Calculated properties

According to optB88-vdW//rev-vdW-DF2, the reaction Ru(acac)2(CO)2* + O* → Ru(CH3C(O)CHC(CH2)O)(acac)(CO)2* + OH* on Ru(0001) precovered with 7.5 O per nm² (1.59 nm² cell, acac: acetylacetonate) (remark: the same calculation in rev-vdW-DF2 missed its lab check on clean surfaces' barriers; the clean surface's cell may differ in width) has an energy of the transition state less that on the clean surface, both relative to the gas of 1.51 eV.